Crystal; Space group; Case; Theory; Remark; Result; expt.
H adatom on Si-precovered (8.9 per nm²), Si-terminated Mo3Si(110); -; surface cell area 1.35 nm²; r2SCAN+rVV10//rev-vdW-DF2; the same calculation in rev-vdW-DF2 missed its lab check on clean surfaces; "reaction energy of formation from gaseous H2 -0.56 eV; adsorption energy relative to that on the clean surface (positive = destabilized) -0.42 eV"; -
PtAl2; Fm-3m; fluorite-type structure, under a constant hydrostatic tension of 2 GPa; DFT-PBEsol; -; lattice parameter a 5.926 angstrom; PtAl2 (CaF2 type, Fm-3m) at ambient pressure: a = 5.921 Å
titanium (Ti); P63/mmc; substitutional La solute on the Ti site at the (0001) deformation fault (I2); DFT (r2SCAN); not checked against measurements; E_seg at the site nearest the fault plane, negative for binding -0.610 eV; -
2H-tungsten diselenide; -; Nb(W)–H(i) complex, 2H polytype, at the measured lattice, charge 0, atom: Nb with 1 H at 1.98 Å, 6 Se at 2.55 to 2.59 Å and 2 W at 3.27 Å, part of the defect; PBEsol ΔSCF on r2SCAN geometries; such values missed their lab check, which had only other elements; Nb 3d core-level binding energy shift relative to substitutional Nb on the W site in charge state -1 0.65 eV; -
monoclinic zirconia; P21/c; Ca(Zr), charge -1, spin 1/2, about C1 symmetry, nucleus: Zr with 7 O at 2.05 to 2.24 Å, 2.22 Å from the atom with the most spin; PBEsol on HSE06 geometries; this charge is never the stable one; "⁹¹Zr nuclear quadrupole coupling constant (NQCC) -27.8 MHz; net spin within the atom's Voronoi cell -0.011 electrons"; -
Ti2CN; I41/amd; Sb migration by the vacancy mechanism, an ordered alloy, on Ti's site, paired with a vacancy of Ti; DFT (r2SCAN); -; "QB(Sb, TS) from Bader charge analysis 2.10 e; transition-state antimony magnetic moment 0 Bohr magnetons; relaxation volume ΔV_rel at the transition state 10.8 Å3; nearest antimony-nitrogen distance at the transition state 2.09 angstrom; nearest antimony-carbon distance at the transition state 2.14 angstrom"; -
alpha-Al2O3; R-3c; C on O's site next to C on O's site, in its lowest form at each charge; hybrid DFT (HSE06); "the supercell may bias an open shell's anisotropy; not checked against measurements"; "biaxial strain coefficient of the formation energy ((001) plane, tensile strain positive) in charge state +1, Fermi energy at the valence-band maximum -184 meV/%; strain sensitivity of the defect formation energy under [100] uniaxial tensile stress, signed minimum over orientations (q = +1, Fermi level at VBM) -75 meV/%; maximum strain derivative of the defect formation energy over orientations, uniaxial tension along [100], charge state +1, Fermi level at the VBM -54 meV/%"; -
α-cristobalite SiO2(101) with 4.9 single silanols per nm²; -; "reaction O-SiH2Me* + H2O → O-SiHMe(OH)* + H2 (co-reactant's ligand exchange; following O-H* + SiH3Me → O-SiH2Me* + H2; the grafted Si is bonded to one O of the surface), 1.63 nm² cell"; transition-state theory on rev-vdW-DF2//r2SCAN+rVV10; r2SCAN+rVV10 missed its lab check on barriers; "log10 of the barrier-crossing rate in s⁻¹ per vacant site from the gas phase at 100 °C and 1 Torr -7.6; log10 of the barrier-crossing rate in s⁻¹ per vacant site from the gas phase at 200 °C and 1 Torr -6.1; log10 of the barrier-crossing rate in s⁻¹ per vacant site from the gas phase at 300 °C and 1 Torr -5.1; log10 of the barrier-crossing rate in s⁻¹ per vacant site from the gas phase at 400 °C and 1 Torr -4.4; lg(k/s⁻¹) for passage over the barrier from the adsorbed state at 100 °C -5.2; lg(k/s⁻¹) for passage over the barrier from the adsorbed state at 200 °C -2.0"; -
amorphous InGaZnO4 surface with OH at an areal density of 6.9 nm⁻²; -; "N atom (in C7H12NOZr; bonded to 2 C and Zr, and to Ga of the surface) of the adsorbed product of the step O-Zr(C5H5)(NMe2)2* + H2O → O-Zr(C5H5)(NMe2)(OH)* + HNMe2 (earlier: ZrCp(NMe2)3 binds at O-H and loses NMe2 as HNMe2), θ = 0.86 nm⁻²"; r2SCAN ΔSCF on r2SCAN+rVV10 geometries; "its lab check passed, but had no case like this; one small patch, and a learned potential made the glass; the surface is metastable, as it has a lower form; the product may have lower forms"; N 1s core ionization energy (relative to the vacuum level of the surface with no adsorbate, calibrated using one experimental peak) 403.35 eV; -
F2 adsorbed on GaN(0001), with OH on three in four of the top Ga atoms and H2O on the rest; -; coverage 0.95 per nm², reacted: split into 2 × F (on Ga), 1 F-F bond opened; RPBE-D3//r2SCAN+rVV10; "not checked against measurements; the slab has an unscreened polarization field; the surface is metastable, as it has a lower form; other products may be lower"; energy change on reactive adsorption of the gas-phase molecule (negative if exothermic) -2.06 eV; -
amorphous indium gallium zinc oxide with an atomic ratio of In:Ga:Zn = 2:3:1; -; "12 O atoms (those within 4 Å of the defect) at interstitial H (charge -1; as H on metal; nearest metals In at 1.7 Å, In at 3.0 Å, Ga at 3.1 Å, Ga at 3.3 Å and Ga at 3.6 Å)"; DFT (r2SCAN); "not checked against measurements; a learned potential made the glass; usually not the lowest form at this charge; without the cell's charged background, about 0.2 eV higher per unit of positive charge"; initial-state ⟨EB(defect) − EB(no defect)⟩ for the O 1s level of the same atoms -0.13 eV; -
uncoated hexagonal La2O3 (0001); -; ordered monolayer of the amine C8H19N (R-NH2 → RNH2*, R = octyl), molecular coverage 4.99 nm⁻², 2 per periodic cell; rev-vdW-DF2; "this kind of calculation missed its lab check; such tilts were far too large"; average tail tilt angle from the surface normal 41 degrees; -
the reactant complex of the gas-phase ligand exchange HfH2Cl2 + AlH3 → HfH3Cl + AlH2Cl; -; singlet; PBE0-D3(BJ)//ωB97X-D3(BJ); not checked against measurements; enthalpy change from the free reactants at 298 K -178.7 kJ/mol; -
Si-O scission by H3PO4(aq) in SiF3-OGa(OH)2(H2O) (Ga silicate cluster); -; 3 added explicit waters, c(etchant) = 1 mol/L, along the associative path; r2SCAN-D4/SMD//B3LYP-D4; "this method missed its lab check; the change with temperature is unreliable; the metal has fewer neighbors than in many solids, so may react far more easily than its film; the metal may hold too few waters; forms with a further bridge, which can be much lower, were left out"; "common logarithm of the transition-state theory (TST) rate per bond per second in 1 molar etchant at 80 °C 6.1; common logarithm of the transition-state theory (TST) rate per bond per second in 1 molar etchant at 160 °C 7.1"; -
Pt in place of one Si atom in the top plane of the Si/Ti-terminated Ti5Si3(0001) surface; -; -; r2SCAN+rVV10 on rescaled rev-vdW-DF2 geometries; "the same calculation in rev-vdW-DF2 missed its lab check on pure metals; the slab may have a lower magnetic state"; "energy to replace one silicon atom with platinum using the elemental solids as reservoirs 0.32 eV; segregation energy ΔE_seg referenced to a like site 5.1 Å beneath the surface (negative values favour this site) -0.12 eV"; -
InGaZnO4 (space group R3m) doped with 1.4×10²¹ cm⁻³ As on 11.1% of the Zn sites; -; crystal with Ga and Zn on separate layers, periodic array of neutral dopants, at the pristine r2SCAN lattice, dopant site point group 1, spin-orbit coupling not included; LAK on r2SCAN geometries; "not checked against measurements; another form is close in energy, and other methods may prefer it"; EF − EC (undoped host with the same number of electrons in jellium) 1.312 eV; -
amorphous indium gallium zinc oxide with an atomic ratio of In:Ga:Zn = 4:1:1; -; O atom (bonded to 2 In and 1 Ga at 1.79 to 2.15 Å), pristine, quenched model 6; DFT (r2SCAN); "such values missed their lab check; a learned potential made the glass"; "oxygen-17 quadrupolar coupling C_Q 4.44 MHz; ηQ 0.78"; -
β-Si3N4(0001) with 6.0 OH and 6.0 NH per nm²; -; "etch step (*N)2Si(OH)2 + H2O(g) + H2O(g) → (*N)Si(OH)3 + *NH + H2O(g) (H2O breaking the Si-N back bond, with a second H2O as the proton's relay; once the site has reacted with 1 H2O; the site also has a dative bond to *NH2), 1.50 nm² cell"; r2SCAN+rVV10; "one edge is a state of the slab's back; the surface is metastable, as it has a lower form"; computed Eg of the thin slab before reaction, surface states included 4.61 eV; -
H_i defect in amorphous In-W oxide, cation ratio In:W = 14:1; -; -; HISS; "a learned potential made the glass; leaves out levels buried in the valence band"; scatter (standard deviation) over sites of the occupied Kohn-Sham level of H, q = -1 0.20 eV; -
amorphous In-Ga-Zn oxide (In:Ga:Zn = 1:3:2); -; nearest metal to an H on metal at an O vacancy holding two H (charge 0); HSE06 ΔSCF on r2SCAN geometries; "not checked against measurements; a learned potential made the glass"; "Zn 2p core-level shift (CLS) averaged over 4 Zn sites and referenced to the mean Zn binding energy in the defect-free film 0.26 eV; Zn 2p BE shift vs. the defect-free film's Zn mean (lowest of 4 Zn sites) -0.04 eV; ΔBE(Zn 2p) relative to the Zn mean in the defect-free film (max of 4 Zn sites) 0.67 eV; Zn 2p XPS BE shift variability between sites where the probed atom is Zn (1 SD, n = 4) 0.30 eV"; -
surface-bound SiH3N(C(CH3)(NCH(CH3)2))(CH(CH3)2) on the Cu(111) slab; -; -; detailed balance with unit sticking on optB88-vdW//rev-vdW-DF2; "the same calculation in rev-vdW-DF2 missed its lab check on binding energies; a lower, chelated state may have been missed"; "log10 of the desorption rate constant in s⁻¹ at 200 °C 9.9; log10 of the desorption rate constant in s⁻¹ at 300 °C 11.5; log10 of the desorption rate constant in s⁻¹ at 400 °C 12.6"; -
borosilicate glass with four B to 15 Si (modelled as Si30B8O72); -; reaction Si-O + HCl → Si-Cl + H-O of one molecule with one Si-O bond, at one 1.62 Å bond picked for a low transition state, with the attacked Si bonded to 4 O, and the leaving O to 2 Si at an angle of 127° to the bond, in the product; r2SCAN+rVV10; the glass is a bond-switching model; "interatomic distance from the attacked Si center to the leaving-group O 2.71 angstrom; distance between the attacked Si and the Cl of the molecule 2.03 angstrom; distance between the Cl of the molecule and the transferred H 2.98 angstrom; internuclear distance r from the migrating H to the leaving-group O 0.97 angstrom"; -
Zn substituting for Al near the a-Al2O3/a-In3GaZn2O8 interface; -; 5.2 Å into the amorphous Al2O3 from interface 1, at a site bonded to 5 O, Fermi level at the VBM of amorphous In3GaZn2O8, against hcp Zn and fcc Al; DFT (r2SCAN); "one site in one model; not checked against measurements"; "formation energy, charge state 0 6.12 eV; formation energy, charge state -1 6.33 eV"; -
titanium trialuminide (Al3Ti); I4/mmm; O(i)–V(Ti) complex, TiAl3 prototype, Pearson symbol tI8; r2SCAN + defect scattering theory; not checked against measurements; "Δρ0,avg/c in the dilute limit 39.5 μΩ cm per at.%; a-axis residual resistivity per atomic percent in the dilute limit 36.0 μΩ cm per at.%; residual resistivity increase per at.% of defects along [001], dilute limit 46.6 μΩ cm per at.%"; -